Calculated properties

We ran r²SCAN on an In atom (bonded to 5 O; to 6 O without the defect; 2.73 Å from the defect) at an O vacancy (charge 0; the missing O was bonded to 2 In, 1 Ga and 1 Zn; nearest metals Zn at 1.8 Å, In at 1.9 Å, In at 2.7 Å, Ga at 3.3 Å and Ga at 3.5 Å) in amorphous InGaZnO4 (cooled at 270 K/ps) (remark: such values missed their lab check, which had only other elements; a learned potential made the glass; includes a lasting rearrangement of the glass) and found that its C_Q(¹¹⁵In) is -142 MHz and its electric field gradient asymmetry parameter is 0.81.